Calculated properties

According to PBE+D3, the (11-20) surface of Ga2O3 (space group R-3) (5.1 Å film) has an ionization potential of 7.18 eV.
According to GGA-PBEsol, the (001) surface of clinoenstatite-type GeMgO3 (thickness t = 5.1 Å) has an ionization potential of 6.70 eV.